YScAs2O8 (I-4m2) by HISS -> electron effective mass 0.57 electron masses
In2Se (P-3m1) by HSE03 -> lowest optical phonon at the zone centre (negative if imaginary) 76.54 cm⁻¹